Simulation summary

crystal  symmetry  case  method  result
molybdenum phosphide (MoP)  P6̄m2  vacancy-mediated migration of chromium, replacing molybdenum, with a molybdenum-site vacancy as its partner  PBEsol on r2SCAN geometries  magnetic moment of Cr (at the transition state) 0 μB
osmium (Os)  P6₃/mmc  chromium at a substitutional site  optB86b-vdW on r2SCAN geometries  magnetic moment of Cr 0 μB
cobalt disilicide (CoSi₂)  Fm3̄m  vacancy-mediated migration of chromium, replacing cobalt, with a cobalt-site vacancy as its partner  PBEsol on r2SCAN geometries  magnetic moment of Cr (in the lowest state) 0 μB
vanadium aluminum carbide (V₂AlC)  P6₃/mmc  chromium hopping between interstitial positions  PBEsol on r2SCAN geometries  magnetic moment of Cr (in the lowest state) 0 μB